compound, space group, method, result, measured
Li2HgSiTe4, I-42m, r2SCAN, ρ 5.109 g/cm³; avg. NN distance rNN 2.620 Å; a 6.228 Å; lattice parameter c 12.62 Å; average Li-site bond length (4 nearest neighbors) 2.727 Å, -
AlGa2In2N5, "I-4m2, No. 119", PBE, ρ 5.900 g/cm³; avg. NN distance rNN 2.021 Å, -
SnWS4, Imma, PBE, ρ 5.008 g/cm³; avg. NN distance rNN 2.447 Å; a 6.776 Å; lattice constant b 7.777 Å; lattice parameter c 10.84 Å; average W-site bond length (6 nearest neighbors) 2.421 Å, -
α-PbO, P4/nmm, rev-vdW-DF2, ρ 9.044 g/cm³; avg. NN distance rNN 2.341 Å; a 4.033 Å; lattice parameter c 5.040 Å; shortest Pb–X distance (X any atom) 2.341 Å, "density 9.14 g/cm³ (litharge, tetragonal, specific gravity), a = 3.98, c = 5.023 Å (α-PbO litharge, tetragonal)"